{"compound": "the aqueous equilibrium [Ce(H2O)8]³⁺ + C7H3NO4²⁻ ⇌ [Ce(C7H3NO4)(H2O)6]⁺ + 2 H2O", "system": "ligand, in any protonation state: dipicolinate", "method": "ωB97M-V/C-PCM//B3LYP-D4 with no outer waters", "remark": "the same calculation in ωB97M-V/SMD missed its lab check", "log10 K_assoc at T = 25 °C": 33.8}
{"compound": "reaction [Cd(C₂O₄)(H₂O)₄] + C₂O₄²⁻ ⇌ [Cd(C₂O₄)₂(H₂O)₂]²⁻ + 2 H₂O in aqueous solution", "system": "ligand, in any protonation state: oxalate", "method": "ωB97M-V/C-PCM//B3LYP-D4 with no outer waters", "remark": "the same calculation in ωB97M-V/SMD missed its lab check", "log10 K_assoc at T = 25 °C": 13.9}
{"compound": "the aqueous equilibrium [Pb(C3H2O4)(H2O)3] + C3H2O4²⁻ ⇌ [Pb(C3H2O4)2(H2O)]²⁻ + 2 H2O", "system": "ligand, in any protonation state: malonate", "method": "LC-ωPBE-D3(BJ)/SMD//B3LYP-D4 with no outer waters", "remark": "the same calculation in ωB97M-V/SMD missed its lab check; the method's mean absolute error on like measurements is 10.4 log units", "log10 K_assoc at T = 25 °C": 8.2}
{"compound": "ligand substitution [Pt(CH₃N₅)(OH)(H₂O)₂]⁺ + CH₂N₅⁻ → [Pt(CH₂N₅)₂(H₂O)₂] + H₂O in aqueous solution", "system": "ligand, in any protonation state: 5-aminotetrazolate", "method": "ωB97M-V/SMD//B3LYP-D4 with 12 explicit outer waters plus a DLPNO-CCSD(T) correction found without them", "remark": "the same calculation in ωB97M-V/SMD missed its lab check; the method's mean absolute error on like measurements is 2.3 log units", "log10 K_assoc at T = 25 °C": 13.7}
{"compound": "aqueous ligand exchange [Ru(H₂O)₆]²⁺ + I⁻ → [RuI(H₂O)₅]⁺ + H₂O", "method": "LC-ωPBE-D3(BJ)/SMD//B3LYP-D4 with no outer waters", "remark": "the same calculation in ωB97M-V/SMD missed its lab check; the method's mean absolute error on like measurements is 10.4 log units", "log10 K_assoc at T = 25 °C": 7.5}
{"compound": "reaction [Co(H₂O)₆]³⁺ + C₃H₄N₂ ⇌ [Co(C₃H₄N₂)(H₂O)₅]³⁺ + H₂O in aqueous solution", "system": "ligand, in any protonation state: imidazole", "method": "ωB97M-V/C-PCM//B3LYP-D4 with no outer waters", "remark": "the same calculation in ωB97M-V/SMD missed its lab check; a species may have a lower form", "log10 K_assoc at T = 25 °C": 14.6}
{"compound": "aqueous-phase ligand substitution step [Pt(C₃H₄N₂)(H₂O)₃]²⁺ + C₃H₄N₂ ⇄ [Pt(C₃H₄N₂)₂(H₂O)₂]²⁺ + H₂O", "system": "ligand, in any protonation state: pyrazole", "method": "ωB97M-V/SMD//B3LYP-D4 with 12 explicit outer waters", "remark": "this method missed its lab check; the method's mean absolute error on like measurements is 2.5 log units", "log10 K_assoc at T = 25 °C": 12.0, "ΔG°_rxn(25 °C) [kJ mol⁻¹]": -68.7}
{"compound": "the aqueous equilibrium [Ce(H2O)8]³⁺ + CH3O3S⁻ ⇌ [Ce(CH3O3S)(H2O)8]²⁺", "system": "ligand, in any protonation state: methanesulfonate", "method": "ωB97M-V/SMD//B3LYP-D4 with 12 explicit outer waters", "remark": "this method missed its lab check; the method's mean absolute error on like measurements is 2.5 log units", "log10 K_assoc at T = 25 °C": 3.8, "ΔG°_rxn(25 °C) [kJ mol⁻¹]": -21.7}
{"compound": "the aqueous equilibrium [Y(C3H2O4)(H2O)5]⁺ + C3H2O4²⁻ ⇌ [Y(C3H2O4)2(H2O)5]⁻", "system": "ligand, in any protonation state: malonate", "method": "LC-ωPBE-D3(BJ)/SMD//B3LYP-D4 with no outer waters", "remark": "the same calculation in ωB97M-V/SMD missed its lab check; the method's mean absolute error on like measurements is 10.4 log units", "log10 K_assoc at T = 25 °C": 7.5}
{"compound": "displacement of 2 H₂O from aqueous [Bi(C₂H₈NO)(OH)(H₂O)₅]³⁺ by one C₂H₇NO to form [Bi(C₂H₆NO)(C₂H₈NO)(H₂O)₄]³⁺", "system": "ligand, in any protonation state: ethanolamine", "method": "PBE0-D3(BJ)/SMD//B3LYP-D4 with 12 explicit outer waters", "remark": "the same calculation in ωB97M-V/SMD missed its lab check; the method's mean absolute error on like measurements is 3.3 log units", "log10 K_assoc at T = 25 °C": 7.0}
{"compound": "the aqueous equilibrium [Cu(C2H3O2)2(H2O)3] + C2H3O2⁻ ⇌ [Cu(C2H3O2)3(H2O)2]⁻ + H2O", "system": "ligand, in any protonation state: acetate", "method": "PBE0-D3(BJ)/SMD//B3LYP-D4 with 12 explicit outer waters", "remark": "the same calculation in ωB97M-V/SMD missed its lab check; the method's mean absolute error on like measurements is 3.3 log units", "log10 K_assoc at T = 25 °C": 2.3}
{"compound": "ligand substitution [Fe(C₂H₃O₂)₂(H₂O)₄]⁺ + C₂H₃O₂⁻ → [Fe(C₂H₃O₂)₃(H₂O)₃] + H₂O in aqueous solution", "system": "ligand, in any protonation state: acetate", "method": "ωB97M-V/SMD//B3LYP-D4 with 12 explicit outer waters", "remark": "this method missed its lab check; the method's mean absolute error on like measurements is 2.5 log units", "log10 K_assoc at T = 25 °C": 3.1, "ΔG°_rxn(25 °C) [kJ mol⁻¹]": -17.6}
{"compound": "aqueous equilibrium [Ce(H2O)8]³⁺ + C8H4O4²⁻ ⇌ [Ce(C8H4O4)(H2O)8]⁺", "system": "ligand, in any protonation state: phthalate", "method": "PBE0-D3(BJ)/SMD//B3LYP-D4 with no outer waters", "remark": "the same calculation in ωB97M-V/SMD missed its lab check; the method's mean absolute error on like measurements is 10.0 log units", "log10 K_assoc at T = 25 °C": 12.2}
{"compound": "reaction [Mn(C₂O₄)(H₂O)₄] + C₂O₄²⁻ ⇌ [Mn(C₂O₄)₂(H₂O)₂]²⁻ + 2 H₂O in aqueous solution", "system": "ligand, in any protonation state: oxalate", "method": "ωB97M-V/C-PCM//B3LYP-D4 with no outer waters", "remark": "the same calculation in ωB97M-V/SMD missed its lab check", "log10 K_assoc at T = 25 °C": 12.7}
{"compound": "[Cu(C₂H₄NO₂)(H₂O)₄]⁺(aq) + C₂H₄NO₂⁻(aq) ⇌ [Cu(C₂H₄NO₂)₂(H₂O)₂](aq) + 2 H₂O", "system": "ligand, in any protonation state: glycinate", "method": "ωB97M-V/SMD//B3LYP-D4 with 12 explicit outer waters", "remark": "this method missed its lab check; the method's mean absolute error on like measurements is 2.5 log units", "log10 K_assoc at T = 25 °C": 9.2, "ΔG°_rxn(25 °C) [kJ mol⁻¹]": -52.7}
{"compound": "reaction [Pb(C₆H₄O₂)(H₂O)₂] + C₆H₄O₂²⁻ ⇌ [Pb(C₆H₄O₂)₂]²⁻ + 2 H₂O in aqueous solution", "system": "ligand, in any protonation state: catecholate", "method": "PBE0-D3(BJ)/SMD//B3LYP-D4 with 12 explicit outer waters", "remark": "the same calculation in ωB97M-V/SMD missed its lab check; the method's mean absolute error on like measurements is 3.3 log units", "log10 K_assoc at T = 25 °C": 6.5}